DFT results

Task: estimate the r²SCAN+rVV10 with HSE06 band edges result for Pt(111) on Pb-ended PbTiO3(100) (tetragonal perovskite structure).
Answer: Schottky barrier height for electrons 2.14 eV

Q: What does r²SCAN with HSE06 band edges give for a NiSi contact on CdSe(0001) (remark: this method failed a lab check: a barrier's change between two contacts on one III–V crystal; this method failed a lab check: a barrier's change between two nitrides or other such compounds on Si or Ge)?
A: The Schottky barrier height for electrons is -0.20 eV and the Schottky barrier height for holes is 1.62 eV.

Task: estimate the r²SCAN+rVV10 with HSE06 band edges result for Pd₂B(110) [Pnnm]/Al₄SiC₄(10-10) [P6₃mc] (remark: this method failed a lab check: a barrier's change between two metals on one substrate).
Answer: Schottky barrier height for electrons 1.03 eV and Schottky barrier height for holes 0.90 eV

Q: What does r²SCAN+rVV10 with HSE06 band edges give for TiAl(110) [P4/mmm]/CdSnAs₂(100) [I-42d] (remark: this method failed a lab check: a barrier's change between two metals on one substrate)?
A: The Schottky barrier height for electrons is -0.32 eV and the Schottky barrier height for holes is 0.51 eV.

Q: What does r²SCAN+rVV10 with HSE06 band edges give for WC(11-20) [P-6m2]/Al₂O₃(01-12) [R-3c] (remark: this method failed a lab check: a barrier's change between two metals on one substrate)?
A: The Schottky barrier height for electrons is 4.08 eV and the Schottky barrier height for holes is 4.11 eV.

Q: What does r²SCAN with hybrid band edges give for an a-Ca₀.₇Si₀.₃O₁.₃ gate dielectric on Ga₂AsP (remark: a learned potential made the glass; this method failed its lab check)?
A: The conduction band offset (insulator minus the semiconductor) is 1.758 eV and the valence band offset (barrier for holes from the semiconductor into the insulator) is 2.765 eV.

Task: estimate the r²SCAN with HSE06 band edges result for a ZrB₂ contact on CdZnTe₂(110) (remark: this method failed a lab check: a barrier's change between two contacts on one III–V crystal; this method failed a lab check: a barrier's change between two nitrides or other such compounds on Si or Ge).
Answer: Schottky barrier height for electrons 0.42 eV and Schottky barrier height for holes 1.06 eV

Q: What does r²SCAN with HSE06 band edges give for a Cd contact on GaSb(001) (remark: this method failed a lab check: a barrier's change between two contacts on one III–V crystal; this method failed a lab check: a barrier's change between two nitrides or other such compounds on Si or Ge)?
A: The Schottky barrier height for electrons is 0.54 eV and the Schottky barrier height for holes is 0.00 eV.

Q: What does r²SCAN with HSE06 band edges give for a Rh₂P contact on c-BN(001) (remark: this method failed its lab check)?
A: The Schottky barrier height for electrons is 3.82 eV and the Schottky barrier height for holes is 1.96 eV.

Q: What does r²SCAN+rVV10 with HSE06 band edges give for Er(10-10) [P6₃/mmc]/Cu₂ZnSnS₄(100) [I-4] (remark: this method failed a lab check: a barrier's change between two metals on one substrate; 4f levels left out)?
A: The Schottky barrier height for electrons is 0.26 eV and the Schottky barrier height for holes is 1.07 eV.

Task: estimate the r²SCAN with HSE06 band edges result for an Ag contact on AlSb(001) (remark: this method failed a lab check: a barrier's change between two contacts on one III–V crystal; this method failed a lab check: a barrier's change between two nitrides or other such compounds on Si or Ge).
Answer: Schottky barrier height for electrons 1.00 eV and Schottky barrier height for holes 0.58 eV

Q: What does r²SCAN+rVV10 with HSE06 band edges give for the AgMg(110)/CaMoO₄(112) interface?
A: The Schottky barrier height for electrons is 0.46 eV.

Task: estimate the r²SCAN+rVV10 with HSE06 band edges result for single-layer SnSe₂ on a NiSi₂(111) electrode (remark: this method failed a lab check: a barrier's change between two contacts, against spectra).
Answer: Schottky barrier height for electrons -0.045 eV and Schottky barrier height for holes 1.48 eV

Task: estimate the r²SCAN+rVV10 with HSE06 band edges result for the AgMg(110)/corundum-structured Ga₂O₃(11−20) interface.
Answer: Schottky barrier height for electrons 0.51 eV

Task: estimate the r²SCAN with HSE06 band edges result for a TaAl₃ contact on Ge(110) (remark: this method failed its lab check).
Answer: Schottky barrier height for electrons 0.47 eV and Schottky barrier height for holes 0.18 eV

Task: estimate the r²SCAN with hybrid band edges result for an a-Nb₀.₉Hf₀.₁O₂.₄₅ gate dielectric on GaN (remark: a learned potential made the glass; this method failed a lab check: barrier for electrons).
Answer: conduction band offset (insulator minus the semiconductor) 0.865 eV

Q: What does r²SCAN with HSE06 band edges give for a Ti₃Cu₄ contact on SiGe(110) (remark: this method failed its lab check)?
A: The Schottky barrier height for electrons is 0.55 eV and the Schottky barrier height for holes is 0.48 eV.

Task: estimate the r²SCAN+rVV10 with HSE06 band edges result for R-3m Ti8C5(0001) on P63/mmc MoTe2(0001) (remark: this method failed a lab check: a barrier's change between two metals on one substrate).
Answer: Schottky barrier height for electrons 0.43 eV and Schottky barrier height for holes 0.77 eV

Task: estimate the r²SCAN with HSE06 band edges result for PtSn2 on O-terminated diamond(110) (remark: this method failed its lab check).
Answer: Schottky barrier height for electrons 4.03 eV and Schottky barrier height for holes 1.27 eV

Q: What does r²SCAN+rVV10 with HSE06 band edges give for P4/mcc NbTe4(100) on R-3m AgScO2(11-20) (remark: this method failed a lab check: a barrier's change between two metals on one substrate)?
A: The Schottky barrier height for electrons is 2.02 eV and the Schottky barrier height for holes is 1.50 eV.

Q: What does r²SCAN+rVV10 with HSE06 band edges give for Pm-3m VTc(100) on C2/m MnPS3(001) (remark: this method failed a lab check: a barrier's change between two metals on one substrate)?
A: The Schottky barrier height for electrons is 1.44 eV and the Schottky barrier height for holes is 1.55 eV.

Task: estimate the r²SCAN+rVV10 with HSE06 band edges result for ZrAl₃(001) [I4/mmm]/MoSe₂(0001) [P6₃/mmc] (remark: this method failed a lab check: a barrier's change between two metals on one substrate).
Answer: Schottky barrier height for electrons 0.42 eV and Schottky barrier height for holes 0.98 eV

Task: estimate the r²SCAN+rVV10 with HSE06 band edges result for single-layer WSSe (S side down) on a NiSi₂(111) electrode (remark: this method failed a lab check: a barrier's change between two contacts, against spectra).
Answer: Schottky barrier height for electrons 0.482 eV and Schottky barrier height for holes 1.448 eV

Task: estimate the r²SCAN+rVV10 with HSE06 band edges result for Pnma CoB(210) on I-42d CuInS2(110) (remark: this method failed a lab check: a barrier's change between two metals on one substrate).
Answer: Schottky barrier height for electrons 0.29 eV and Schottky barrier height for holes 0.90 eV